Compound, Space group, System, Theory, Result
orthorhombic chromium(III) vanadate (112) surface, -, 2 O termination above O, r²SCAN+U, moment within spheres of topmost atoms (Cr) 2.34 μB
ScMoO4 (010) surface, Pbcn, 2 O termination above Mo, r²SCAN+U, moment within spheres of topmost atoms (Mo) 0.46 μB
BaLa2CoS5 (101) surface, I4/mcm, half a layer of S termination above La, r2SCAN, moment within spheres of topmost atoms (Co) 2.27 μB
CaZrRuO6 (10-12) surface, P-31c, O termination above O and O, r2SCAN, moment within spheres of topmost atoms (Ru) 0.16 μB
MnSb2F12 (011) surface, P-1, F termination above F and F, r²SCAN+U+rVV10, moment within spheres of topmost atoms (Mn) 4.23 μB
CuTi(PO4)2 (10-1) surface, P2_1/m, 2 O termination above O, r2SCAN, moment within spheres of topmost atoms (Cu) 0.69 μB
dilithium cuprate (Li2CuO2), C2/m, "(100) slab, Li termination above O", r2SCAN, moment within spheres of topmost atoms (Cu) 0.63 μB
Ni3Pt4Sn (101) surface, I4/mmm, half a layer of Ni termination above Pt, r2SCAN, moment within spheres of topmost atoms (Ni) 0.82 μB